Calculated properties

RbLa2Mn2O7 (I4/mmm) was studied in phonons alone in PBEsol, with the spins held in order, at 300 K, where its electron-phonon resistivity ρ$_e$-ph at T = 300 K equals 222.61 μΩ·cm and its phonon-limited electron MFP at 300 K equals 2.6 nm. Within the Boltzmann equation for a metal (on r2SCAN's electron-phonon coupling, with PBEsol's spin-orbit correction), Sc$_2$SbS (R-3m, #166) (spin-orbit: if heavy) is found to have an electron-phonon resistivity ρ$_e$-ph at T = 300 K of 39.37 μΩ·cm, a ρ$_{ph}$(300 K) along the best-conducting direction (r2SCAN, SOC-corrected where applicable) of 33.81 μΩ·cm, a resistivity along the most resistive direction divided by that along the least resistive (r²SCAN, any spin-orbit correction included) of 1.74, an electron MFP at 300 K (r²SCAN, incl. SOC correction if any) of 4.5 nm, a τ$_{Drude}$ (300 K, r2SCAN, SOC-corrected where applicable) of 8.4 fs and a r2SCAN square-wire resistivity ρ (w = 8 nm, T = 300 K, any SOC correction included) of 51.5 μΩ·cm. Mn$_3$Co$_4$Ge (R-3m, #166) was studied in phonons alone in PBEsol, with the spins held in order, at 300 K, where its electron-phonon resistivity ρ$_e$-ph at T = 300 K equals 35.50 μΩ·cm and its phonon-limited electron MFP at 300 K equals 7.0 nm. Within phonons alone in r2SCAN, at 300 K, LiAgGa (P-6m2) (spin-orbit: if heavy) is found to have an electron-phonon resistivity ρ$_e$-ph at T = 300 K of 14.63 μΩ·cm and an electron MFP at 300 K (r²SCAN, incl. SOC correction if any) of 8.4 nm. HfVIr (Cmcm, #63) (spin-orbit: if heavy) was studied in the Boltzmann equation for a metal (on r2SCAN's electron-phonon coupling, with PBEsol's spin-orbit correction), where its electron-phonon resistivity ρ$_e$-ph at T = 300 K equals 109.56 μΩ·cm, its ρ$_{ph}$(300 K) along the best-conducting direction (r2SCAN, SOC-corrected where applicable) equals 86.10 μΩ·cm, its resistivity along the most resistive direction divided by that along the least resistive (r²SCAN, any spin-orbit correction included) equals 1.73, its electron MFP at 300 K (r²SCAN, incl. SOC correction if any) equals 2.6 nm, its τ$_{Drude}$ (300 K, r2SCAN, SOC-corrected where applicable) equals 8.2 fs and its r2SCAN square-wire resistivity ρ (w = 8 nm, T = 300 K, any SOC correction included) equals 112.6 μΩ·cm. Within phonons alone in r2SCAN, at 300 K, Tm2CdIn5 (P4/mmm) (spin-orbit: if heavy) is found to have an electron-phonon resistivity ρ$_e$-ph at T = 300 K of 13.02 μΩ·cm and an electron MFP at 300 K (r²SCAN, incl. SOC correction if any) of 12.1 nm. Hf4BN3 (R-3m) (spin-orbit: if heavy) was studied in the Boltzmann equation for a metal (on r2SCAN's electron-phonon coupling, with PBEsol's spin-orbit correction), where its electron-phonon resistivity ρ$_e$-ph at T = 300 K equals 29.51 μΩ·cm, its ρ$_{ph}$(300 K) along the best-conducting direction (r2SCAN, SOC-corrected where applicable) equals 28.80 μΩ·cm, its resistivity along the most resistive direction divided by that along the least resistive (r²SCAN, any spin-orbit correction included) equals 1.08, its electron MFP at 300 K (r²SCAN, incl. SOC correction if any) equals 5.5 nm, its τ$_{Drude}$ (300 K, r2SCAN, SOC-corrected where applicable) equals 6.2 fs and its r2SCAN square-wire resistivity ρ (w = 8 nm, T = 300 K, any SOC correction included) equals 46.2 μΩ·cm. Within phonons alone in r2SCAN, at 300 K, ScZr$_3$N$_4$ (Cmmm, #65) (spin-orbit: if heavy) is found to have an electron-phonon resistivity ρ$_e$-ph at T = 300 K of 16.58 μΩ·cm and an electron MFP at 300 K (r²SCAN, incl. SOC correction if any) of 5.7 nm.